DFT results

At the PBEsol level, Si: silicon with 3 Au added and 1 Si removed, in charge state −1, structure 54df7b shows a relative energy (starting structure = 0) of -0.72 eV. According to r²SCAN, Al2O3: α-Al2O3 with 1 Cl and 1 N added, and 3 O removed, structure a83b89 has a relative energy (starting structure = 0) of -0.26 eV. At the r²SCAN level, SiO2: α-quartz with 1 C and 2 H added, in charge state +2, structure 45d7b2 shows a relative energy (starting structure = 0) of -4.94 eV. According to PBEsol, MoS2: monolayer MoS2 with 1 Mo, 1 N and 2 O added, and 2 S removed, structure db57da has a relative energy (starting structure = 0) of -0.81 eV. At the r²SCAN level, GaN: GaN with 1 F, 1 O and 2 H added, and 1 Ga and 1 N removed, in charge state −1, structure 80e9b8 shows a relative energy (starting structure = 0) of -7.21 eV. At the r²SCAN level, AlN: AlN with 2 Ge added, and 2 Al and 1 N removed, in charge state +1, structure dce420 shows a relative energy (starting structure = 0) of -1.22 eV. At the PBEsol level, ZrO2: monoclinic ZrO2 with 1 N and 3 H added, and 2 O removed, in charge state +2, structure fb589f shows a relative energy (starting structure = 0) of -4.30 eV. According to PBEsol, SiC: 4H-SiC with 2 Al, 1 C and 1 N added, and 2 Si removed, in charge state −2, structure 6a67b8 has a relative energy (starting structure = 0) of -3.20 eV. At the r²SCAN level, InSe: monolayer InSe with 2 O added and 1 Se removed, structure a2ad58 shows a relative energy (starting structure = 0) of -1.64 eV. According to r²SCAN, HfO2: monoclinic HfO2 with 1 N and 1 H added, structure a4138f has a relative energy (starting structure = 0) of -0.23 eV. According to PBEsol, Ge: germanium with 1 B and 1 N added, and 3 Ge removed, in charge state −1, structure c3bbf3 has a relative energy (starting structure = 0) of -0.19 eV. According to PBEsol, TiN: the TiN(001) surface with 1 Cl, 1 O and 1 H added, and 1 Ti removed, structure b90c6d has a relative energy (starting structure = 0) of 0.69 eV. According to r²SCAN, Cu: the Cu(111) surface with 3 O and 3 H added, structure d43ec9 has a relative energy (starting structure = 0) of -4.12 eV. At the PBEsol level, BN: monolayer hexagonal BN with 2 N removed, structure bec736 shows a relative energy (starting structure = 0) of 0.00 eV. According to r²SCAN, In2O3: In2O3 with 1 N, 2 O and 1 H added, structure 1d8486 has a relative energy (starting structure = 0) of -0.18 eV. According to PBEsol, WSe2: monolayer WSe2 with 2 O and 1 H added, and 1 Se removed, structure 0c6724 has a relative energy (starting structure = 0) of -2.61 eV.